First-principles data

tungsten disilicide (WSi₂) (#139), hydrogen interstitial (Hᵢ), p(H₂) = 1 bar, compound formation neglected / r2SCAN+rVV10 on rescaled r2SCAN geometries (remark: not checked against measurements) / log10 of the solubility in H atoms per host atom (100 °C) -23.1 / log10 of the solubility in H atoms per host atom (400 °C) -14.4 / log10 of the solubility in H atoms per host atom (800 °C) -10.3